Computed values

| formula | symmetry | functional | volume [Å³ per atom] |
|---|---|---|---|
| Rb2CdCl2Br2 | I4/mmm | PET-OMat-S+D3(BJ) (machine-learned potential) | 33.3 |
| triclinic InPOTeSe₂ | P1, triclinic | r2SCAN+D3(BJ)-ATM | 26.8 |